The etch step CH2F2(g) → CH2F (on 1 O) + F (on 1 Al) (CH2F2 breaking its C-F bond) on pristine (0001) facet of α-Al2O3 (1.37 nm² supercell) was studied in r²SCAN+rVV10, where its fluorine–carbon separation in the transition state for the bond that breaks equals 2.07 Å and its lower limit of the transition-state imaginary vibrational frequency equals 204 cm⁻¹.

Within r²SCAN+rVV10, the etch step CHF3(g) → CHF2 (on 1 Cu) + F (on 3 Cu) (CHF3 breaking its C-F bond) on clean Cu(111) surface (surface unit cell of 0.88 nm²) is found to have a fluorine-carbon distance in the transition-state geometry, for the bond that breaks of 2.10 Å and a lower limit of the imaginary vibrational frequency at the transition state of 341 cm⁻¹.